| Crystal | Case | Theory | Magnetic moment [μB/atom] |
|---|---|---|---|
| Pd8Au3 | (100)-oriented slab, film thickness ~8 Å, {510}-oriented with respect to the parent cubic axes, Ni in place of the outermost Pd | PBEsol | 0.18 |